Compound  Symmetry  Case  Theory  Remark  Result  lab value
Sr2Ru4Ge2AsP  Amm2  -2% isotropic strain within the (100) plane  AM05  -  mean density of states in a window of roughly ±0.2 eV centred on EF 0.445 states/eV per atom; total energy per atom referenced to zero strain 10.32 meV per atom; avg. in-plane stress (+ = tension) -4.672 GPa  -
BiSbOS2  P4/nmm  +1.5% biaxial strain in the (001) plane  SevenNet-l3i5+D3(BJ) (machine-learned potential)  without LO-TO splitting  highest optical phonon frequency at Γ 495 1/cm  -
AlBN2  Pm  under 10 GPa pressure  rev-vdW-DF2  without LO-TO splitting  highest optical phonon frequency at Γ 960 1/cm  -
Ag4S3  I4_1/amd  -  r2SCAN+D3(BJ)  -  E_form -0.01 eV per atom  -
CuC2N3  Cmcm  +1% isotropic strain within the (010) plane  DFT (LDA)  doubtful: it relaxed to a cell whose proportions differ from the given one's by over 8%  V/N 12.2 Å³ per atom  -
SrPb2O2Br2  C2/m  -  hybrid DFT (HSE06)  -  calculated Eg 3.38 eV  -
NaYBi2O6  R3  -  RPA@r2SCAN  -  E_form -1.90 eV per atom  -
rutile-type RuO2  -  +1.12% [100]/[001] shear strain  DFT (r2SCAN)  -  mean density of states in a window of roughly ±0.2 eV centred on EF 0.507 states/eV per atom; isotropically averaged Drude plasma energy 3.421 eV; direction-averaged resistivity scaling figure of merit (ρ0λ) 13.99 10⁻¹⁶ Ω m²; total energy per atom referenced to zero strain 0.498 meV per atom; σ_shear 1.371 GPa  unstrained RuO2 (P42/mnm): plasma energy 5.22 eV (Drude term of Drude-Lorentz fit, bulk)
Al3PSb2  I-4m2  under 3 GPa pressure  DFT (r2SCAN)  -  calculated minimum direct energy gap 1.170 eV  -
Pt2AuAl  P4/mmm  -  hybrid DFT (HSE06)  without LO-TO splitting  highest optical phonon frequency at Γ 198 1/cm  -
Zr2CuB2  Cmmm  on the lattice of Ti2CuB2  DFT (r2SCAN)  -  mean density of states in a window of roughly ±0.2 eV centred on EF 0.390 states/eV per atom; isotropically averaged Drude plasma energy 4.792 eV; direction-averaged resistivity scaling figure of merit (ρ0λ) 11.61 10⁻¹⁶ Ω m²  -
Nb3MoS8  R3m  +1.5% isotropic strain within the (0001) plane  optB88-vdW  -  mean density of states in a window of roughly ±0.4 eV centred on EF 0.698 states/eV per atom  -
SnGePb6  P3m1  -  PET-MAD-S 1.6 (machine-learned potential)  -  elastic constant C44 10.33 GPa; Poisson's ratio from the Hill-averaged bulk and shear moduli 0.337; longitudinal sound velocity vl (polycrystalline) 2.576 km s⁻¹; transverse elastic wave velocity in the polycrystal 1.278 km s⁻¹; Debye temperature from elastic wave velocities 126.6 K  -
Mn2Fe2HfZrSi4  C222  -  SevenNet-0 (machine-learned potential)  doubtful: it relaxed to a cell whose proportions differ from the given one's by over 8%  lowest zone-center optical phonon frequency (negative if imaginary) 63.79 1/cm  -
BaCd5  P6/mmm  -  DFT (PBEsol)  -  E_form -0.25 eV per atom  -
MoH  P6_3/mmc  -  hybrid DFT (HSE06)  -  V/N 8.6 Å³ per atom  -
Mg4Pt3AuGa2  C2  -  WC  -  V/N 17.8 Å³ per atom  -
CsNa2YCl6  R3  -  TASK  doubtful  direction-averaged hole mass mh (harmonic mean) 3.019 m₀  -
Ga2Al3P4As  Imm2  (010) in-plane biaxial strain of +2.4%, no out-of-plane cell relaxation  DFT (r2SCAN)  -  lowest zone-center optical phonon frequency (negative if imaginary) 81.13 1/cm; average high-frequency dielectric constant 8.483; long-wavelength refractive index n∞ averaged over polarisation directions 2.913  -
Au2Cu  C2/m  -  hybrid DFT (HSE06)  -  mean density of states in a window of roughly ±0.4 eV centred on EF 0.243 states/eV per atom  -
CuSbSn  F-43m  -  DFT (r2SCAN)  -  Hill-averaged shear modulus GH 14.48 GPa; Young's modulus E in the Hill approximation 40.56 GPa; elastic constant C11 120.0 GPa; elastic constant C12 41.73 GPa; elastic constant C44 6.32 GPa; Poisson's ratio from the Hill-averaged bulk and shear moduli 0.400  -
TiZn5  Cmmm  -  PET-MAD-S 1.6 (machine-learned potential)  -  lowest zone-center optical phonon frequency (negative if imaginary) 98.91 1/cm  -
RuN2  Pnnm  -  DFT (r2SCAN)  -  mean density of states in a window of roughly ±0.4 eV centred on EF 0.437 states/eV per atom  -
Sr2Li2HfSe5  C2/m  -  BEEF-vdW  -  V/N 25.1 Å³ per atom  -